First-principles data

[HSE06 on r²SCAN geometries] In₂O₃ with an amorphous structure, In atom (neighbours O at 2.08, 2.14, 2.26, 2.29 and 2.32 Å; H at 1.85 Å; nearest metal In at 3.04 Å; 1.85 Å from the defect) at an O vacancy holding one H (charge -1; as H on metal; the missing O was bonded to 4 In; nearest metals In at 1.9 Å, In at 2.2 Å, In at 2.4 Å, In at 2.4 Å and In at 3.4 Å) (remark: such values missed their lab check, which had only other elements; a learned potential made the glass; it may ionize in a larger cell; metals trap two of the electrons, and in HSE06 such forms are almost never as stable as charge +1; includes a lasting rearrangement of the glass): indium-115 quadrupolar coupling C_Q = -290 MHz, η_Q = 0.56
[HSE06 on r²SCAN geometries] amorphous oxide of In and Ga in the atomic ratio 2:1, In atom (bonded to 6 O; 3.80 Å from the defect) at an O vacancy holding one H (charge +1; as H on metal; the missing O was bonded to 2 In and 2 Ga; nearest metals In at 1.9 Å, Ga at 2.0 Å, In at 2.1 Å, Ga at 2.9 Å and Ga at 3.6 Å) (remark: such values missed their lab check, which had only other elements; a learned potential made the glass; includes a lasting rearrangement of the glass): indium-115 quadrupolar coupling C_Q = 224 MHz
[DFT (r2SCAN)] amorphous In-Ga oxide (In:Ga = 3:1), In atom (bonded to 6 O at 2.12 to 2.19 Å), defect-free, quenched sample 6 (remark: such values missed their lab check, which had only other elements; a learned potential made the glass): indium-115 quadrupolar coupling C_Q = 100 MHz, η_Q = 0.56
[DFT (r2SCAN)] amorphous In-Ga oxide (In:Ga = 1:2), In atom (with a share of the trapped electrons; neighbours O at 2.13, 2.15, 2.16 and 2.18 Å; nearest metal Ga at 2.55 Å; 2.09 Å from the defect) at an O vacancy (charge 0; the missing O was bonded to 2 In and 1 Ga; nearest metals Ga at 1.4 Å, In at 2.1 Å, In at 2.5 Å, Ga at 2.9 Å and Ga at 3.3 Å) (remark: such values missed their lab check, which had only other elements; a learned potential made the glass; the sign means little, as η is near 1): indium-115 quadrupolar coupling C_Q = 245 MHz, η_Q = 0.97
[DFT (r2SCAN)] amorphous In-Zn oxide (In:Zn = 2:1), In atom (bonded to 5 O at 2.04 to 2.19 Å), defect-free, quenched sample 3 (remark: such values missed their lab check, which had only other elements; a learned potential made the glass): indium-115 quadrupolar coupling C_Q = 325 MHz, η_Q = 0.36